## a-In-Zn-O (cation ratio In:Zn = 1:3), O atom (bonded to 4 Zn at 1.91 to 2.00 Å), defect-free, quenched sample 2
LAK on r2SCAN geometries results
remark: such values missed their lab check; a learned potential made the glass
quadrupole coupling C_Q of ¹⁷O: -1.15 MHz

## amorphous oxide with a metal composition of In:Ga:Zn = 1:1:2, O atom (bonded to 1 In, 1 Ga and 2 Zn; 3.54 Å from the defect) at interstitial H (charge -1; as H on metal; nearest metals Zn at 1.7 Å, In at 1.9 Å, Zn at 3.2 Å, Ga at 3.3 Å and Ga at 3.3 Å)
LAK on r2SCAN geometries results
remark: such values missed their lab check; a learned potential made the glass; usually not the lowest form at this charge
quadrupole coupling C_Q of ¹⁷O: 2.62 MHz